Calculated properties

According to r²SCAN ΔSCF on r²SCAN+rVV10 geometries, a surface O atom (bonded to 3 W, and to Ti of the adsorbate; 0.3 Å above the adsorbate-free surface's top heavy atom; one of 2 alike) beside the adsorbed product of the step TiCl4 → TiCl3* + Cl* on W(110) with half a monolayer of O adsorbed at three-fold hollows in a (2×1) pattern (coverage 0.88 per nm²) (remark: its lab check passed, but had no case like this; the product may have lower forms) has an EB(O 1s) (EF = 0, calibrated to one experimental line) of 531.16 eV.
According to DD-RSH-CAM, the Fe interstitial (Fe_{i}) in t-zirconia (remark: a lower state may be missing; less sure for a partly filled d or f shell; this method missed its lab check) has a (2-/+) thermodynamic transition level above the valence band edge of 6.11 eV and a (2-/+) thermodynamic transition level below the conduction band edge of 0.52 eV.
At the r²SCAN on PBEsol geometries level, site-exchange disorder in ZrAl (Cmcm, no. 63) (long-range order parameter 0.00, where 1 is ordered and 0 random) (remark: the lattice partly rebuilt itself on relaxing; a cell changed shape, which a film might not allow) shows a rough proportion of the projected density of states (PDOS) at the Fermi energy due to zirconium of 93 % and a rough proportion of the projected density of states (PDOS) at the Fermi energy due to aluminum of 7 %.
According to rev-vdW-DF2, the reaction Ni(EtCp)2* → Ni(cyclo[C(CHCH3)CHCHCHCH])(EtCp)* + H* on Al/Ni-terminated NiAl(110) precovered with 21.9 Ni per nm² (1.64 nm² cell) (remark: this method missed its lab check on clean surfaces' barriers; the program warned about an electronic state) has an Ea from the adsorbed reactant of 0.63 eV and an energy of the activated complex relative to the reactant in the gas phase of -1.77 eV.
At the optB86b-vdW level, a bilayer of GaSe-type GaInS2 (S-Ga-In-S from the bottom) on GaSe in AbbA CaaC stacking (sites lettered from the bottom, anions in capitals, strained to a common lattice) (remark: not checked against measurements) shows a vacuum-aligned VBM (upper-side vacuum) of -6.164 eV and a conduction-band minimum (CBM) measured from the upper-surface vacuum level of -4.854 eV.
At the HSE06 on r²SCAN geometries level, an O atom (bonded to 4 Zn; 1.57 Å from the defect) at interstitial H (charge +1; as a hydroxyl; nearest metals Zn at 2.2 Å, Zn at 2.3 Å, Zn at 2.4 Å, Zn at 2.5 Å and Zn at 2.6 Å) in amorphous ternary oxide containing indium and zinc in a mole ratio of 1 to 5 (remark: such values missed their lab check; a learned potential made the glass) shows a ¹⁷O QCC (C_Q) of 1.51 MHz.
At the HSE06 level, vanadium on the Hf site in monoclinic hafnium oxide (charge -2, spin 3/2, about C1 symmetry, nucleus: O with 3 Hf at 2.09 to 2.21 Å and 1 V at 2.28 Å, 2.28 Å from the atom with the most spin) shows an oxygen-17 hyperfine interaction tensor eigenvalue closest to zero of -0.61 MHz, a ¹⁷O A-tensor eigenvalue of intermediate magnitude of -2.19 MHz, a principal component of A(¹⁷O) with the largest absolute value of -2.51 MHz and a core spin-polarisation contribution to A_iso(¹⁷O) of 0.26 MHz.
According to rev-vdW-DF2, adsorbed SiH3SiHSiH3 on Si-terminated NiSi2(111) carrying 8.7 pre-adsorbed Cl per nm² (1.15 nm² cell) (remark: this method missed its lab check on clean surfaces; the surface itself rearranges) has a ΔEf [SiH4(g)/H2(g) reference] of 0.66 eV and a change in adsorbate binding energy from the clean surface (positive = weakened, negative = strengthened) of 1.51 eV.
At the DD-PBE0 on HSE06 geometries level, Tc on the Ti site (TcTi) in rutile (titanium dioxide) (charge -1, spin 1, about D2h symmetry, nucleus: Ti with 6 O at 1.92 to 1.98 Å, 3.6 Å from the atom with the most spin, mean of 4 alike) (remark: hardly checked against measurements for such a metal; much of the isotropic part may be the PAW potential's error; the orbital term is left out, and may be large) shows an A_iso(⁴⁷Ti) of 0.32 MHz.
According to HSE06 + one-dimensional multiphonon theory, Sn on a lattice site neighboring S on a lattice site (SnGe–SGe) in diamond-cubic germanium (Fd-3m, no. 227) (net spin 0 μB at charge +2 and 1 μB at charge +1) (remark: other routes probably dominate; such values missed their lab check badly, and real capture can be far faster) has a direct non-radiative multiphonon capture cross-section for holes at 300 K, defect initially in charge state +1 of 6.1e-22 cm², a direct non-radiative multiphonon capture cross-section for holes at 150 K, defect initially in charge state +1 of 1.2e-24 cm², a direct non-radiative multiphonon capture cross-section for holes at 450 K, defect initially in charge state +1 of 1.7e-20 cm², a direct multiphonon rate coefficient for hole capture at T = 300 K into the defect with initial charge q = +1 of 1.1e-14 cm³/s and an Ea of the hole-capture cross-section σp(T) around 300 K (initial charge state q = +1) of 0.23 eV.
According to HSE06, the Ag interstitial (Ag_{i}) in Al7BN8 (Cm, no. 8) (an ordered alloy) (remark: this charge state isn't settled) has a closest silver–nitrogen distance, charge state +4 of 2.15 angstrom, a closest silver–boron distance, charge state +1 of 1.98 angstrom, a closest silver–boron distance, charge state 0 of 2.02 angstrom and a closest silver–boron distance, charge state -1 of 1.99 angstrom.
According to r²SCAN, an O atom (bonded to 1 Ga and 2 Zn; 3.98 Å from the defect) at an O vacancy (charge 0; the missing O was bonded to 2 Ga and 1 Zn; nearest metals Ga at 1.5 Å, Ga at 1.7 Å, Ga at 3.5 Å, Ga at 3.6 Å and Zn at 3.6 Å) in amorphous ternary oxide containing gallium and zinc in a mole ratio of 1 to 1 (remark: not checked against measurements; a learned potential made the glass; includes a lasting rearrangement of the glass; with the core hole its sign may differ) has an initial-state oxygen 1s core-electron binding energy minus its mean value in the film without defects of -0.38 eV and an initial-state O 1s core-level binding energy shift relative to the same atom in the defect-free structure of -0.03 eV.
At the LDA level, bilayer WSSe along the AbA BcB → AbA CaC sliding path (bottom layer Se-W-S, top layer S-W-Se, read upward) (under a vertical pressure of 2 GPa, sites lettered from the bottom, anions in capitals) (remark: not checked against measurements) shows a lattice parameter fixed to that of the isolated monolayer of 3.191 angstrom, a change in the electrostatic potential step (top vacuum minus bottom vacuum) of 260.1 mV, a magnitude of ΔP_2D/2 on switching (out-of-plane dipole per unit area) of 1.152 pC/m, a potential energy barrier for sliding one layer over the other of 33.28 meV per unit cell, an activation energy per unit area for layer sliding of 3.774 meV/Å^2 and a critical shear stress for interlayer sliding of 1038 MPa.
According to G0W0@ωB97X-D3(BJ)//ωB97X-D3(BJ), gaseous GeF4(PMe3) (name: tetrafluoro(trimethylphosphine)germanium) has a vertical ionization energy from occupied level 13 (counted from the HOMO, degenerate levels as one) of 19.9 eV.
At the HSE06//r²SCAN+rVV10 level, the removal of one surface atom as H2O(g) on α-quartz SiO2(10-10) with 7.6 vicinal silanols per nm², after adsorbing 0.8 HCl per nm² (1.31 nm² cell) (remark: not checked against measurements; an upper bound) shows an E_rem, lowest value among the sites found, any ligands sourced from the surface of 0.80 eV.
At the PBE0-D3(BJ)//ωB97X-D3(BJ) level, NiCl2 + GeH3 → NiCl + GeH3Cl (abstraction, gas phase) (remark: the same calculation in ωB97M-V missed its lab check on activation energies) shows a transition-state enthalpy at 298 K relative to the separated reactants, doublet path, step 1 of 2 of -150.9 kJ/mol.
At the PBEsol on HSE06 geometries level, Cd on Sn's site in rutile SnO2 (P42/mnm) (charge +1, spin 3/2, about C1 symmetry, nucleus: Cd with 6 O at 2.11 to 2.31 Å, part of the defect, 2.3 Å from the atom with the most spin) (remark: another electronic state than HSE06's; the isotropic part lacks core polarization) shows a ¹¹¹Cd isotropic hyperfine coupling constant of 142 MHz and a b(¹¹¹Cd) [A∥ = a + 2b] of 10.3 MHz.
At the HSE06 on r²SCAN geometries level, an In atom (bonded to 6 O; 2.58 Å from the defect) at interstitial H (charge -1; as a hydroxyl; nearest metals Ga at 2.4 Å, Ga at 2.5 Å, In at 2.6 Å, Ga at 2.8 Å and In at 3.2 Å) in amorphous multicomponent oxide with In, Ga and Zn cations in a mole ratio of 2:3:1 (remark: such values missed their lab check, which had only other elements; a learned potential made the glass; the structure isn't a minimum in HSE06; metals trap two of the electrons, and in HSE06 such forms are almost never as stable as charge +1) shows a ¹¹⁵In quadrupolar coupling constant C_Q of 137 MHz.
According to PBEsol, the band of the bend of CH bonded to two C and Ru (mixed with the C-C stretch of CH bonded to two C and Ru; the 4th highest in wavenumber of 7 such; 2 modes per cell) at the reacting site after the step Ru(chd)(CO)3 → Ru(chd)(CO)2* + CO (chd = 1,3-cyclohexadiene) on OH-terminated α-Al2O3(0001) with 15.3 bridging OH nm⁻² (1.4 nm² cell) (remark: such values missed their lab check in r2SCAN+rVV10; the product may have lower forms) has an intensity-weighted band centre (harmonic) of 1075 1/cm.
At the LAK on r²SCAN geometries level, an O atom (bonded to 1 In, 1 Ga and 1 Zn; 3.81 Å from the defect) at an O vacancy (charge 0; the missing O was bonded to 2 Ga and 1 Zn; nearest metals Ga at 1.5 Å, Ga at 1.5 Å, Zn at 2.0 Å, Ga at 2.9 Å and Zn at 3.5 Å) in amorphous multicomponent oxide with In, Ga and Zn cations in a mole ratio of 1:3:2 (remark: such values missed their lab check; a learned potential made the glass) shows a ¹⁷O QCC (C_Q) of 4.66 MHz.
At the RPBE//rev-vdW-DF2 level, the dissociation of adsorbed HCOOH into adsorbed CHOH and O on Ir(111) at an EtCp precoverage of 1.9 nm⁻² (1.61 nm² cell) (remark: not checked against measurements) shows a reaction energy E_rxn, non-interacting separate adsorbates of 0.69 eV.
At the optB86b-vdW on r²SCAN geometries level, Sb diffusing by the vacancy mechanism in zirconium carbide (Fm-3m, no. 225) (on Zr's site, paired with a vacancy of Zr) (remark: the same calculation in r2SCAN missed its lab check; a lower path may be missing) shows an activation energy of diffusion at a fixed vacancy concentration of 2.63 eV.
According to ωB97M-V//ωB97X-D3(BJ), the gas-phase reaction MoH2Cp2 + Si(OCH3)(OSiH3)3 → MoH2(CH3O)Cp + Si(OSiH3)3(cyclo[CHCHCHCHCH]) (second reactant: a molecular model of a methoxy group; surface modeled: silica) (remark: not checked against measurements; the saddle lies below the separated products) has an activation enthalpy at 298 K relative to the separated reactants on the singlet surface of 201.2 kJ/mol.
According to RPBE//rev-vdW-DF2, the reaction Ta(NH2)(Cp)* + H* → Ta(NH2)* + CpH* on N-terminated ε-TaN(10-11) (remark: the surface itself rearranges; a much lower path may exist; the path's real top is probably higher; only an estimate, as no saddle converged) has an activation barrier from reactants adsorbed at infinite separation of 2.90 eV.
At the r²SCAN level, Ag on the Ga site (AgGa) in zinc-blende gallium phosphide (net spin 3 μB at charge +1 and 2 μB at charge 0) (remark: the spin is unsure; a lower electronic state was found; one charge would lose its carrier to a band; such energies were too low in their lab check) shows an Eem for electron capture at q = +1 (vertical, if radiative) of 1.81 eV.
According to r²SCAN+rVV10//rev-vdW-DF2, the dissociation of adsorbed H2O into adsorbed OH and H on Rh(111) at an EtCp precoverage of 1.9 nm⁻² (1.57 nm² cell) (remark: the same calculation in rev-vdW-DF2 missed its lab check on clean surfaces' barriers; the slab's lower magnetic state isn't used; it binds differently on the clean surface; the clean surface's cell may differ in width) has a ΔΔE_TS (covered − clean, each vs. gas phase) of -0.12 eV.
At the HISS level, nitrogen substituting for oxygen near the interface of amorphous HfO2 on amorphous InGaZn4O7 (6.5 Å into the amorphous InGaZn4O7 from interface 2, at a site bonded to 1 Ga + 1 In + 2 Zn) (remark: one site in one model; a metastable level in HSE06; includes a wider rearrangement of the stack; not converged with the cell's size; the same calculation in HSE06 missed its lab check) shows a trap energy ET − EV for the +1/0 transition, with respect to the a-InGaZn4O7 valence band of 2.36 eV.
According to DD-r²SCAN, Zn on the In site neighboring Hf on the In site (ZnIn–HfIn) in bixbyite indium oxide (in its lowest form at each charge) (remark: not checked against measurements) has a lowest eigenvalue of the elastic dipole tensor in charge state 0 (positive for lattice expansion) of -6.7 eV, a second-largest principal component of the elastic dipole tensor for charge state 0 (positive if the defect expands the lattice) of -5.5 eV and a P1 in the 0 charge state (elastic dipole principal values ordered P1 ≥ P2 ≥ P3, positive for dilatation of the crystal) of -5.0 eV.
According to LAK on r²SCAN geometries, a Zn atom (bonded to 4 O; to 5 O without the defect; 3.95 Å from the defect) at an O vacancy holding two H (charge +2; as one H on metal and a hydroxyl; the missing O was bonded to 2 Ga and 1 Zn; nearest metals Ga at 1.7 Å, Zn at 2.0 Å, Ga at 2.9 Å, Zn at 3.0 Å and Ga at 3.3 Å) in amorphous ternary oxide containing gallium and zinc in a mole ratio of 1 to 5 (remark: such values missed their lab check; a learned potential made the glass) has a ⁶⁷Zn quadrupole coupling constant (C_Q) of -23.6 MHz.
According to DD-r²SCAN, Zr on the La site neighboring Ge on the La site (ZrLa–GeLa) in hexagonal lanthanum oxide (P-3m1, no. 164) (in its lowest form at each charge) (remark: not checked against measurements) has a relaxation volume of the defect with charge +2, electron chemical potential at the VBM of -6.2 Å3, a ΔV_rel (q = +2, EF = EC) of -5.3 Å3, a ∂E^f/∂ε_biax, (001) plane, tensile ε > 0, q = +2, EF = VBM of 414 meV/%, a lowest slope of formation energy vs. tensile strain among defect orientations, uniaxial stress along [100], charge +2, Fermi level at the valence band maximum of 78 meV/% and an upper limit over orientations of the formation energy vs. tensile strain slope, uniaxial stress along [100], charge +2, Fermi energy at the valence band edge of 80 meV/%.
At the ωB97X-D3(BJ) level, the reactant complex (RC) of the protolysis Rh(OH)Cl2(g) + H2O(g) → Rh(OH)2Cl(g) + HCl(g) (singlet) (remark: a ground state's spin is unsure) shows a relative entropy at 298 K and 1 bar (vs. separated reactants) of -147.5 J/(mol K).
At the PBEsol on HSE06 geometries level, W on the Hf site neighboring Sr on the Hf site (WHf–SrHf) in HZO (Pc, no. 7) (polar orthorhombic phase, Hf and Zr in alternate (001) planes, charge -2, spin 1, about C1 symmetry, nucleus: W with 7 O at 2.00 to 2.20 Å, part of the defect and with the most spin) shows a Voronoi atomic spin population ρ of 1.358 electrons.